Computed values

Calculations on Mg2Cd3Se4Te (space group Imm2) (on the lattice of Mg2Zn3Se4Te) with PBEsol yield a calculated band gap Eg of 1.14 eV.

Calculations on Ta₃Zn₂O₈ (space group No. 12) with HSE06 yield a calculated band gap Eg of 0.00 eV.

With PBEsol, we obtain for ordered Cd₀.₈₇₅Mg₀.₁₂₅S₀.₈₇₅Se₀.₁₂₅ (space group No. 160) a calculated band gap Eg of 1.12 eV.

Calculations on CuSr₂SO₆ (space group No. 87) with PBEsol yield a calculated band gap Eg of 0.20 eV.